[r2SCAN+D3(BJ)] (10-11) ilmenite LiNbO3 surface, 8.7 Å film: γ_surf = 1.1 J/m2
[r²SCAN] (100) InGaTe5 surface (space group I-4), 15.9 Å film: γ_surf = 0.2 J/m2
[PET-OMat-S+D3(BJ) (machine-learned potential)] Zn2SeTe (space group R3m), (11-20) surface, 6.2 Å film: γ_surf = 0.5 J/m2
[PET-OMat-S+D3(BJ) (machine-learned potential)] (110) CuAlTe2 surface (space group I-42d), 6.4 Å film: γ_surf = 0.5 J/m2
[LDA] (010) FeB-type TiSi surface (space group Pnma), 11.0 Å film (remark: doubtful: it includes the strain energy of another functional's geometry): γ_surf = 2.3 J/m2
[PET-OMat-S (machine-learned potential)] (110) FeCoPd2 surface (space group Pmmm), 8.7 Å film: γ_surf = 1.6 J/m2
[PBE] (0001) YGa3 surface (space group P63/mmc), 4.5 Å film (remark: doubtful: it includes the strain energy of another functional's geometry): γ_surf = 0.8 J/m2
[PBE+U] (100) TiVO4 surface (space group Pmn21), 5.6 Å film (remark: doubtful: it includes the strain energy of another functional's geometry): γ_surf = 0.4 J/m2
[r²SCAN] (010) PtNiGeSi surface (space group P21/m), 5.3 Å film: γ_surf = 1.5 J/m2
[r²SCAN] (10-10) L11 PtCu surface, 5.5 Å film (remark: doubtful: it includes the strain energy of another functional's geometry): γ_surf = 2.0 J/m2
[LDA] (101) tetragonal WSi2 surface (space group I4/mmm), 12.0 Å film (remark: doubtful: it includes the strain energy of another functional's geometry): γ_surf = 2.5 J/m2
[PET-OMat-S (machine-learned potential)] InGaO3 (space group R-3), (0001) surface, 19.1 Å film: γ_surf = 1.0 J/m2
[r²SCAN] (0001) Mo3InSe3 surface (space group P63/m), 6.7 Å film (remark: doubtful: it includes the strain energy of another functional's geometry): γ_surf = 1.0 J/m2
[PBEsol] (100) V3RuCo2Si3 surface (space group Imm2), 7.7 Å film: γ_surf = 2.1 J/m2
[r²SCAN] (11-20) wurtzite GaP surface, 7.6 Å film (remark: doubtful: it includes the strain energy of another functional's geometry): γ_surf = 0.8 J/m2; vs observed: GaP (zinc-blende, F-43m): surface energy 1.9 J/m² ((110) face)
[PBE] Zr2CN (space group P-3m1), (10-10) surface, 5.6 Å film: γ_surf = 2.3 J/m2